When monoclinic HfTi2NbN4 in P2/m, monoclinic is calculated with rev-vdW-DF2, the mean atomic volume is 10.4 Å3/atom. We ran MACE-MPA-0 (machine-learned potential) on rhombohedral Hg2AsBr in R-3m, rhombohedral and found that its mean atomic volume is 26.9 Å3/atom. When SrHf7 in Pmm2 is calculated with PBE, the mean atomic volume is 24.2 Å3/atom. We ran PET-OMat-S (machine-learned potential) on monoclinic Ti3VO8 in Cm, monoclinic (biaxial ε∥ = -1%, (001) plane) and found that its mean atomic volume is 12.1 Å3/atom.